Computed values

Task: estimate the r2SCAN+rVV10 result for barium tantalum oxynitride (space group Pmc2₁, no. 26).
Answer: energy of formation -2.73 eV per atom

Q: What does r2SCAN give for Li₂Nb₃O₃ (space group Cm, no. 8)?
A: The volume is 11.8 Å³ per atom.

Q: What does HSE06 give for SnW₂O₇ (space group P2/c, no. 13)?
A: The energy of formation is -1.94 eV per atom.

Task: estimate the r2SCAN result for SrScO (space group Cmcm, no. 63) (remark: the magnetic order is undecided).
Answer: largest atomic moment 0.08 μB, magnetisation 0.05 T and size of the spin polarisation at Fermi level 24 %

Task: estimate the r2SCAN+rVV10 result for Bi₃GaTe₆ (space group P2₁/c, no. 14).
Answer: volume 34.6 Å³ per atom

Task: estimate the r2SCAN result for the (103) surface plane of tetragonal diiron boride.
Answer: surface energy 2.86 J/m²

Q: What does r2SCAN+rVV10 give for the (120) surface plane of vanadium ditelluride (space group Pnnm, no. 58)?
A: The surface energy is 0.74 J/m².

Q: What does r2SCAN give for SrCoMoN₃ (space group P2₁, no. 4)?
A: The volume is 14.0 Å³ per atom.